DFT results

At the PET-OMat-S+D3(BJ) (machine-learned potential) level, trigonal Mg₂STe in P3m1 shows a shear modulus (Hill average) of 12.64 GPa, a Young's modulus (Hill average) of 34.66 GPa, an elastic constant C11 of 64.83 GPa, an elastic constant C12 of 39.66 GPa, an elastic constant C13 of 32.59 GPa and an elastic constant C33 of 65.03 GPa.